According to GAM, tetragonal ZrRu2Ge (P4/mmm) has a shear modulus (Hill average) of 117.7 GPa, a Young's modulus (Hill average) of 294.6 GPa, an elastic constant C11 of 331.8 GPa, an elastic constant C12 of 118.4 GPa, an elastic constant C13 of 139.0 GPa and an elastic constant C33 of 320.1 GPa. According to PET-OMAD-S (machine-learned potential), trigonal Pb2SnSe3 (P-3m1) has a volume of 27.7 Å³/atom. At the r2SCAN level, monoclinic ScNbO4 (C2/c) (with the lattice vectors of LuNbO4) shows a mean distance to the nearest neighbour of 1.947 Å and a mean distance from the Sc site to its 8 nearest neighbours of 2.303 Å. At the r2SCAN+D3(BJ) level, orthorhombic BeHF (I212121) shows a static dielectric constant of 3.6. At the PBEsol level, Pb3Mg2Se2Te3 (Imm2) shows a volume of 28.5 Å³/atom. At the LDA level, cubic BeZn3S4 (P-43m) (remark: doubtful: it includes the strain energy of another functional's geometry) shows a formation energy of -0.95 eV/atom. According to AM05, Li2BaCaAs2 (P-3m1) has a formation energy of -0.99 eV/atom. According to r2SCAN+rVV10, orthorhombic Ti3TaNi2 (Fmm2) (with the lattice vectors of Zr3TaNi2) has a density of states within about 0.2 eV of the Fermi level of 1.345 states/eV per atom. According to PET-OMAD-S (machine-learned potential), rhombohedral In2Ga5P3As4 (R3m) has a volume of 23.1 Å³/atom. At the HSE06 level, trigonal BiGaSO6 (P312) shows a computed band gap of 3.74 eV. According to SevenNet-l3i5 (machine-learned potential), trigonal CaCd7O8 (P3m1) has a volume of 17.2 Å³/atom. According to r2SCAN+D3(BJ), monoclinic LaLuY2O6 (Pm) has an electron effective mass of 1.20 m_e. According to PBEsol+D3, chalcopyrite CuAlTe2 (-0.8% equibiaxial strain in (001)) has a volume of 26.4 Å³/atom. At the HSE06 level, Pd2PtSn (P4/mmm) (-4.5% biaxial strain in the (001) plane) shows a volume of 15.3 Å³/atom. At the PBEsol level, PdSnBi2 (Cmmm) (on the lattice of PdSnSb2) (remark: doubtful) shows a mean Fermi velocity of 8.784 10⁵ m/s. According to PET-OMat-S (machine-learned potential), tetragonal HfMoNiSi2 (I-4m2) has a lowest optical phonon at the zone centre (negative if imaginary) of 54.64 cm⁻¹. At the PBEsol level, tetragonal Al3P2As (P-4m2) shows a lowest optical phonon at the zone centre (negative if imaginary) of 75.01 cm⁻¹. According to PBEsol, monoclinic PNO (Cc) (-1.5% equibiaxial strain in (001)) has a computed smallest direct gap of 5.583 eV. At the HSE06 level, trigonal Sn3CdZn2O6 (P3m1) (remark: doubtful: it includes the strain energy of another functional's geometry) shows a formation energy of -1.02 eV/atom. According to r2SCAN, SnHf2SiO8 (Cmmm) has a formation energy of -3.06 eV/atom. At the PBEsol level, orthorhombic MnFe3Ni2Ge2 (Fmmm) shows a magnetic moment of 1.14 μB/atom. At the PET-OMat-S+D3(BJ) (machine-learned potential) level, rhombohedral Zn3InAlS6 (R3m) shows a formation energy of -0.81 eV/atom. In the lab, MnNi2Ga (phase not stated) shows a band gap of 0 eV (metallic, no gap). At the r2SCAN+SOC level, cubic Heusler MnNi2Ga shows a computed band gap of 0.00 eV. According to PBEsol, trigonal Sc2InAl3N6 (P3m1) has an electron effective mass of 0.51 m_e.